Within r2SCAN+U, trigonal LiV2Br6 (space group P312) is found to have an energy of formation of -1.18 eV/atom.
monoclinic Sr2Br3 (space group C2/m) was studied in HSEsol, where its energy of formation equals -2.02 eV/atom.
Within r2SCAN+U+rVV10, monoclinic trirutile CrTa2O6 is found to have an energy of formation of -2.89 eV/atom.
monoclinic Li17Sr2 (space group C2/m) was studied in DFT (r2SCAN), where its energy of formation equals 0.01 eV/atom.
Within r2SCAN+U, orthorhombic NaV2F6 (space group Pmn2_1) is found to have an energy of formation of -3.10 eV/atom.
Within DFT (r2SCAN), tetragonal Cs3LiNi2O4 (space group I4/mmm) is found to have an energy of formation of -1.21 eV/atom.
La5RhTe4 (space group R-3m) was studied in DFT (r2SCAN), where its energy of formation equals -1.56 eV/atom.
Within DFT (r2SCAN), TmMn6GaSn5 (space group P-6m2) is found to have an energy of formation of -0.20 eV/atom.
CrS3 (space group Im-3) was studied in DFT-PBE, where its energy of formation equals -0.32 eV/atom.
Within DFT (r2SCAN), tetragonal LaCuBiSb (space group P4/nmm) is found to have an energy of formation of -0.69 eV/atom.
Within DFT (r2SCAN), tetragonal Cs5Al2F11 (space group P4/mmm) is found to have an energy of formation of -3.36 eV/atom.
Within DFT (r2SCAN), Na2Pd3H8 (space group Cmmm) is found to have an energy of formation of -0.22 eV/atom.
tetragonal Cs2KCd3P3 (space group P4/nmm) was studied in DFT (r2SCAN), where its energy of formation equals -0.47 eV/atom.
Within DFT (r2SCAN), NaTaSe3 (space group Pnma) (no spin) is found to have an energy of formation of -1.00 eV/atom.
Within r2SCAN+rVV10, rhombohedral Li2ZrTeO6 (space group R3) is found to have an energy of formation of -2.35 eV/atom.
Within r2SCAN+rVV10, alpha-NaFeO2-type SrHfN2 is found to have an energy of formation of -1.68 eV/atom.
tetragonal Li5Co2Al3 (space group P4/mmm) was studied in DFT-PBE, where its energy of formation equals -0.26 eV/atom.
tetragonal TlNd(CN)4 (space group P4/nbm) was studied in DFT (r2SCAN), where its energy of formation equals 0.04 eV/atom.
tetragonal Mg3Hg2Se5 (space group I-4m2) was studied in HSEsol, where its energy of formation equals -0.97 eV/atom.
Si (space group I-42d) was studied in LAK, where its energy of formation equals 0.11 eV/atom.
tetragonal Rb3TlSi2F12 (space group P-4m2) was studied in DFT-PBE, where its energy of formation equals -3.02 eV/atom.
Within hybrid DFT (HSE06), rhombohedral Li3Lu3Te2O12 (space group R3) is found to have an energy of formation of -2.30 eV/atom.
Within DFT-PBE, PbS (space group P-62m) is found to have an energy of formation of -0.39 eV/atom. As measured, PbS (Fm-3m) has a formation enthalpy of -100.4 kJ/mol (298 K).
Within DFT (r2SCAN), LaSeS (space group Immm) is found to have an energy of formation of -2.08 eV/atom.
Within DFT (r2SCAN), cubic Pt8Si3 (space group Pm-3m) is found to have an energy of formation of -0.65 eV/atom.
MgCN2 (space group R-3m) was studied in r2SCAN+rVV10, where its energy of formation equals -0.79 eV/atom. Measurements on MgCN2 (R-3m) find a formation enthalpy of -61 kcal/mol, or -0.661 eV/atom (298 K).
trigonal Ba3Cd2Sb2Te2 (space group P-3m1) was studied in r2SCAN+rVV10, where its energy of formation equals -1.28 eV/atom.
tetragonal ZnFe4S5 (space group P4/n) was studied in DFT (r2SCAN), where its energy of formation equals -0.53 eV/atom.
Within r2SCAN+U, orthorhombic Li2MnF4 (space group Aea2) is found to have an energy of formation of -3.03 eV/atom.
FeCoB (space group P4/mbm) was studied in DFT-PBE, where its energy of formation equals -0.27 eV/atom.
Within DFT-PBE, orthorhombic Y2AlGe2 (space group Immm) is found to have an energy of formation of -0.76 eV/atom.
monoclinic Li2CrO3 (space group C2/c) was studied in r2SCAN+U, where its energy of formation equals -2.25 eV/atom.